DFT results

Y2HfAl9 (P4/mmm) / r²SCAN / reflectance (450 nm): 57 % / reflectance (550 nm): 57 % / reflectance (633 nm): 54 % / reflectance (650 nm): 53 %
Ba2MgRh4Sn3 (No. 115) / r²SCAN / reflectance (450 nm): 51 % / reflectance (550 nm): 54 % / reflectance (633 nm): 51 % / reflectance (650 nm): 52 %
BaAu2Zn (Pnma) / r²SCAN / reflectance (450 nm): 54 % / reflectance (550 nm): 53 % / reflectance (633 nm): 57 % / reflectance (650 nm): 57 %
1T-LiTiS2 (P-3m1) / r²SCAN / reflectance (450 nm): 29 % / reflectance (550 nm): 25 % / reflectance (633 nm): 18 % / reflectance (650 nm): 17 %